Calculated properties

Compound & Case & Theory & Remark & Result \\
\hline
clean TiN(100) & H2 adsorbed on a full inhibitor layer of CF3COOH (bound by CF3COOH → C2O2F3* + ½ H2; 5.6 per nm²), 1.78 nm² cell & transition-state theory on rev-vdW-DF2//r2SCAN+rVV10 & r2SCAN+rVV10 missed its lab check on layers' densities and losses & log10 of the rate constant of molecular desorption in s⁻¹ (150 °C) 11.7; log10 of the rate constant of molecular desorption in s⁻¹ (250 °C) 11.6; log10 of the rate constant of molecular desorption in s⁻¹ (350 °C) 11.5; log10 of the rate constant of molecular desorption in s⁻¹ (450 °C) 11.4 \\
bare Cu(111) slab & dimethylbis(methylcyclopentadienyl)hafnium adsorbed on a full inhibitor layer of butanethiol (bound by BuSH → C4H9S* + ½ H2; 6.1 per nm²), less one molecule per cell,, 1.48 nm² cell & transition-state theory on optB88-vdW//r2SCAN+rVV10 & not checked against measurements; with estimated vibrations & log10 of the rate constant of molecular desorption in s⁻¹ (150 °C) 8.8; log10 of the rate constant of molecular desorption in s⁻¹ (250 °C) 10.6; log10 of the rate constant of molecular desorption in s⁻¹ (350 °C) 11.9 \\
bare Ru(0001) slab & tetraisopropoxohafnium adsorbed on a full inhibitor layer of (dimethylamino)trimethylsilane (bound by SiMe3(NMe2) → SiC5H14N* + ½ H2; 1.9 per nm²), 1.57 nm² cell & transition-state theory on rev-vdW-DF2//r2SCAN+rVV10 & not checked against measurements; with estimated vibrations & log10 of the rate constant of molecular desorption in s⁻¹ (150 °C) 12.3 \\
a-SiO$_{2}$ slab with 4.1 surface OH per nm² & MoCl5 adsorbed on a full inhibitor layer of octylphosphonic acid (bound by OctPO3H2 + OH* → PC8H18O3* + H2O; 4.1 per nm²), 1.45 nm² cell & transition-state theory on HSE06-D3(BJ)//r2SCAN+rVV10 & not checked against measurements; one patch of a glass that a learned potential made; the slab has a lower form; with estimated vibrations & log10 of the rate constant of molecular desorption in s⁻¹ (250 °C) 11.7; log10 of the rate constant of molecular desorption in s⁻¹ (400 °C) 12.8 \\
bare W(110) slab & (cyclopentadienyl)trimethoxohafnium adsorbed on a full inhibitor layer of butanethiol (bound by BuSH → C4H9S* + ½ H2; 6.1 per nm²), 1.48 nm² cell & transition-state theory on optB88-vdW//r2SCAN+rVV10 & not checked against measurements; with estimated vibrations & log10 of the rate constant of molecular desorption in s⁻¹ (150 °C) 12.6 \\
chlorinated ($\bar{1}$11) surface of monoclinic HfO$_{2}$ with terminal and bridging Cl coverages of 2.3 and 6.9 nm⁻², respectively & tetrakis(dimethylamido)hafnium adsorbed, 1.31 nm² cell & transition-state theory on optB88-vdW//r2SCAN+rVV10 & not checked against measurements; includes the strain of a crowded layer & log10 of the rate constant of molecular desorption in s⁻¹ (150 °C) 9.4; log10 of the rate constant of molecular desorption in s⁻¹ (250 °C) 11.4; log10 of the rate constant of molecular desorption in s⁻¹ (350 °C) 12.6 \\